When HCrO₂ [Pm] is calculated with PBEsol, the lattice constant a is 4.732 Å, the lattice constant b is 2.979 Å and the lattice constant c is 5.003 Å. We ran PET-OMat-S+D3(BJ) (machine-learned potential) on SnSb₂Se₂Te₂ [R3m] and found that its lowest optical phonon at the zone centre (negative if imaginary) is 32.45 cm⁻¹. When orthorhombic TlF [Pbcm] is calculated with HSE06@PBE, the calculated band gap is 3.76 eV. When ordered GaP₀.₇₅As₀.₂₅ [P3m1] is calculated with PBE, the lattice constant a is 3.925 Å and the lattice constant c is 12.93 Å. We ran LDA on the (11-20) surface of Si2CGe [R3m] (10.0 Å film) and found that its work function is 4.65 eV. We ran PBE+D3(BJ) on substitutional As on the Se site (site 1 of 2) in InGa₃Se₂S₂ [P3m1] (1 out of 8) and found that its lattice constant a is 3.775 Å, its lattice constant c is 15.45 Å, its mean distance from the doped site to its 3 nearest neighbours is 2.409 Å and its change in volume per atom is -0.963 %. When a (101̄0) slab of NbSiC₂ [P6₃mc] (slab thickness = 13.8 Å) is calculated with LDA, the surface energy is 1.70 J/m². When a nanosheet of Tl₄H₃F is calculated with PBE, the energy of formation is -0.15 eV per atom. When the (001) surface of monoclinic GaAlO3 [C2/m] (11.1 Å film) is calculated with PBEsol, the ionization potential is 6.70 eV. When a (1 0 0) slab of Pd₂GaSb [Pmn2₁] (slab thickness = 5.6 Å) is calculated with r2SCAN, the work function is 4.64 eV. When tetragonal rutile VO₂ is calculated with WC, the density of states within about 0.2 eV of the Fermi level is 0.495 states/eV per atom, the spin polarisation near the Fermi level is 85.72 % and the largest spin moment on one atom is 0.993 μB. When a (1 1 0) slab of B2 W₀.₅Mo₀.₅ (slab thickness = 13.3 Å) is calculated with PBEsol, the density of states within about 0.2 eV of the Fermi level is 0.679 states/eV per atom. We ran PBEsol on a (100) film of Y2AlSnGe2 (about 10 Å thick (on the ordered crystal's own axes)) and found that its density of states within about 0.2 eV of the Fermi level is 0.500 states/eV per atom. When TaW₂Mo₂ [C2/m] is calculated with EAM (force field), the bulk modulus is 266 GPa. When LuAlTa₂O₈ [Immm] is calculated with PW91, the hole mass (harmonic mean over directions) is 1.313 m_e. We ran PBE on neutral Sb on the In site in ordered In₀.₅Ga₀.₅Sb [Cm] (36 atoms/cell) and found that its density of states within about 0.4 eV of the Fermi level is 0.405 states/eV per atom.